Computed values

- Ga2Al4P3Sb3 (#115), -3.6% biaxial strain in the (001) plane, other dimensions held: MACE-MPA-0 (machine-learned potential) E_strain 32.39 meV/atom, mean biaxial stress (tension positive) -6.212 GPa
- Mo6Co7 (#166): DFT-r2SCAN average DOS within approximately ±0.4 eV of the Fermi level 1.064 states/eV per atom, spin polarization around the Fermi energy -20.79 %, maximum local spin moment 1.899 Bohr magnetons